| Compound | Symmetry | Method | Remark | Calculated absorption onset relative to the band gap [eV] | Energy at which direct absorption first reaches 10 per micrometre [eV] | Direct-transition absorption coefficient α(589 nm) [per μm] | η_max of an ideal 0.5 μm thick solar cell (direct transitions only) [%] |
|---|---|---|---|---|---|---|---|
| CaCuPuSe3 | #63 | r2SCAN shifted to the HSE06 gap | - | 0.46 | 2.12 | 8.9 | 17.9 |
| CsAsSe2 | #61 | r2SCAN+rVV10 shifted to the HSE06 gap | - | 0.21 | 2.75 | 0.00 | 16.1 |
| Ra2US4 | #55 | r2SCAN+rVV10 shifted to the HSE06 gap | - | 0.14 | 3.40 | 0.00 | 8.3 |
| CsErGeTe3 | #11 | r2SCAN+rVV10 shifted to the HSE06 gap | 4f levels left out | 0.25 | 1.84 | 15 | 24.1 |
| CrSnRuO6 | #102 | r2SCAN+U shifted to the HSE06 gap | - | 0.16 | 1.93 | 13 | 27.4 |
| RbHg2AlSe4 | #23 | r2SCAN+rVV10 shifted to the HSE06 gap | - | 0.60 | 3.28 | 0.00 | 10.0 |
| KPaP2 | #166 | r2SCAN+rVV10 shifted to the HSE06 gap | - | 0.11 | 2.28 | 0.00 | 18.0 |
| C17H13ClN4O | P-1 | r2SCAN+rVV10 shifted to the HSE06 gap | - | 0.05 | 2.79 | 0.00 | 7.4 |
| VSb3(PO4)6 | #1 | r2SCAN+U shifted to the HSE06 gap | - | 0.73 | 5.84 | 0.00 | 2.5 |
| Na3Mg2WO6 | #12 | r2SCAN+U shifted to the HSE06 gap | - | 0.02 | 4.43 | 2.6 | 14.1 |
| K3AmO4 | #13 | r2SCAN shifted to the HSE06 gap | - | 0.21 | 2.30 | 0.00 | 14.8 |
| Na4U3S8 | R-3m | r2SCAN+rVV10 shifted to the HSE06 gap | - | 0.09 | 2.47 | 0.00 | 14.3 |
| KGeAs | #186 | r2SCAN+rVV10 shifted to the HSE06 gap | - | 0.30 | 2.28 | 7.8 | 22.9 |